With HISS, we obtain for a defect pair of a vacant O site and Si substituting for Hf (VO–SiHf) in HZO (HfZrO$_{4}$) in Pc, no. 7 (O site, CN = 2 Hf + 1 Zr, ⟨d⟩ = 2.11 Å, M = 0 μB (q = 0) and 1 μB (q = -1), metastable geometry for q = -1) (remark: it has rearranged away from the named sites) a generalized coordinate change ΔQ, charge states 0/-1 of 1.86 amu^½ Å and a ΔR$_{max}$ between charge states 0 and -1 of 0.17 Å. With DFT-r2SCAN, we obtain for the B–vacancy pair (VC–BC) in diamond (carbon) (net spin moment: 1 μB for charge 0, 2 μB for charge -1) a generalized coordinate change ΔQ, charge states 0/-1 of 0.50 amu^½ Å and a ΔR$_{max}$ between charge states 0 and -1 of 0.10 Å. With DFT-HSE06, we obtain for a defect pair of a vacant Ga site and Zn substituting for Ga (VGa–ZnGa) in wurtzite gallium nitride (net magnetization 2 μB (q = -2), 1 μB (q = -3), metastable geometry for q = -3) (remark: the pair isn't bound at some charges) a generalized coordinate change ΔQ, charge states -2/-3 of 1.68 amu^½ Å and a ΔR$_{max}$ between charge states -2 and -3 of 0.11 Å. Calculations on an As-on-Ga antisite (AsGa) in CuAu-I ordered InGaAs$_{2}$ in P-4m2, no. 115 (net spin moment: 0 μB for charge +2, 1 μB for charge +1) with HISS yield a generalized coordinate change ΔQ, charge states +2/+1 of 2.16 amu^½ Å and a ΔR$_{max}$ between charge states +2 and +1 of 0.11 Å. Calculations on Mo at an interstitial site (Mo$_{i}$) in zinc-blende gallium arsenide (net spin moment: 1 μB for charge +1, 0 μB for charge 0) with DFT-r2SCAN yield a generalized coordinate change ΔQ, charge states +1/0 of 2.57 amu^½ Å and a ΔR$_{max}$ between charge states +1 and 0 of 0.14 Å. Calculations on P substituting for O (PO) in beta-gallium oxide in C2/m, no. 12 (3-fold Ga-coordinated O site, mean distance 1.91 Å, total magnetic moment 1 μB for q = 0 and 0 μB for q = -1) with DD-r2SCAN (remark: one charge is never the lowest (negative U)) yield a generalized coordinate change ΔQ, charge states 0/-1 of 3.27 amu^½ Å and a ΔR$_{max}$ between charge states 0 and -1 of 0.27 Å. With HISS, we obtain for Ru substituting for Ti (RuTi) in rutile titanium dioxide in P4$_{2}$/mnm, no. 136 (net spin moment: 1 μB for charge +3, 2 μB for charge +2) (remark: depends on the cell's size) a generalized coordinate change ΔQ, charge states +3/+2 of 2.77 amu^½ Å and a ΔR$_{max}$ between charge states +3 and +2 of 0.12 Å. With DFT-HSE06, we obtain for Hg substituting for Mg (HgMg) in rock-salt magnesium oxide (net spin moment: 0 μB for charge 0, 1 μB for charge -1) a generalized coordinate change ΔQ, charge states 0/-1 of 1.20 amu^½ Å and a ΔR$_{max}$ between charge states 0 and -1 of 0.10 Å. With DFT-HSE06, we obtain for a defect pair of a vacant O site and C substituting for O (VO–CO) in monoclinic hafnium oxide in P2$_{1}$/c, no. 14 (O sites with 4 Hf ligands, mean bond length 2.20 Å, and 3 Hf ligands, mean bond length 2.08 Å, net spin moment 1 μB when the charge is +1 and 0 μB when it is 0) (remark: one charge is never the lowest (negative U)) a generalized coordinate change ΔQ, charge states +1/0 of 3.02 amu^½ Å and a ΔR$_{max}$ between charge states +1 and 0 of 0.12 Å. With DFT-HSE06, we obtain for interstitial O near the Al$_{2}$O$_{3}$/GaN(0001) interface (interface 2: N-polar GaN (000-1) vs. amorphous Al$_{2}$O$_{3}$, site 2.9 Å inside the Al$_{2}$O$_{3}$, bonded to 2 Al + 1 O when charged 0, to 4 Al when charged -2) (remark: one site in one model; a metastable level; its depth differs with its charge; this method missed its lab check; includes rebonding) an offset ΔQ of the potential energy minima in the configuration coordinate diagram, 0/-1 of 15.9 amu^½ Å. Calculations on a defect pair of H at an interstitial site and S substituting for C (H$_{i}$–S$_{C}$) in 4H-silicon carbide (quasi-cubic C site, spin moment 0 μB in charge state +3 and 1 μB in charge state +2) with DFT-HSE06 (remark: it has rearranged away from the named sites; one charge is never the lowest (negative U); the pair isn't bound at some charges) yield a generalized coordinate change ΔQ, charge states +3/+2 of 1.66 amu^½ Å and a ΔR$_{max}$ between charge states +3 and +2 of 0.99 Å. Calculations on interstitial O near the interface of SiO2 on 4H-SiC(1-100) (0.1 Å into the amorphous SiO2 from interface 2, bonded to 3 Si at charge +2, bonded to 2 Si at charge -2) with DFT-HSE06 (remark: one site in one model; its rebonding leaves an atom further out short of a bond; its depth differs with its charge; this method missed its lab check; includes rebonding) yield an offset ΔQ of the potential energy minima in the configuration coordinate diagram, 0/-2 of 13.2 amu^½ Å.